Simulation summary

| Crystal | Symmetry | System | Method | IP [eV] | expt. |
|---|---|---|---|---|---|
| SiO2 | P6/mmm | (0001) surface | r2SCAN | 8.43 | SiO2 (amorphous): ionisation energy = 9.4 eV |
| ZnVO3(110) slab | P-1 | - | r2SCAN | 5.23 | - |